At the HSE06 level, nickel gallium oxide (NiGa₂O₄) (I4₁/amd) shows a highest spin moment of any atom of 1.753 μ_B.
According to HSE06+D3(BJ), a two-dimensional crystal of hafnium vanadium sulfide (Hf₂VS₆) (R3̄) (2L) has a highest spin moment of any atom of 1.045 μ_B.
At the MGGAC level, rubidium neodymium sulfide (RbNdS₂) (R3̄m) shows a highest spin moment of any atom of 2.716 μ_B.
At the r2SCAN+D3(BJ)-ATM level, Cs4RuO4 (I4/m) (remark: not the ground state) shows a highest spin moment of any atom of 1.154 μ_B.
At the HISS level, the (101̄0) surface of lithium cerium antimonide (Li₃CeSb₂) (P3̄m1) (7.9 Å thin film) shows a highest spin moment of any atom of 1.002 μ_B.
At the PBEsol level, a neutral He interstitial in Cr2AgS4 (I41/amd) (28-atom cell) (remark: doubtful: the cell's symmetry or starting geometry may have kept it from a lower structure) shows a highest spin moment of any atom of 2.680 μ_B.
According to HSE06, o-ErMnO₃ has a highest spin moment of any atom of 3.384 μ_B.
When NaFeO2 (β, Pna21) is measured, the ordered moment is 4.2 μB (for Fe, 290 K). According to r2SCAN+rVV10, sodium iron oxide (NaFeO₂) (Pc) has a highest spin moment of any atom of 3.682 μ_B.
According to r²SCAN, neutral antisite Ni on the S sublattice in NiSO₄ (Cmcm) (36-atom simulation cell) (remark: not the ground state) has a highest spin moment of any atom of 1.719 μ_B.
According to MVS, MgMnSe2O8 (I-4m2) has a highest spin moment of any atom of 4.593 μ_B.
According to r2SCAN0, a Ti substitutional on Sb in tetradymite-type Sb₂SeTe₂ (substituted fraction x = 1/14) has a highest spin moment of any atom of 0.058 μ_B.
In experiments on Cr2O3 (R-3c), the ordered moment is 2.8 μB (for Cr, 4.2 K). According to LDA+U, Cr2O3 (Immm) (remark: not the ground state) has a highest spin moment of any atom of 2.835 μ_B.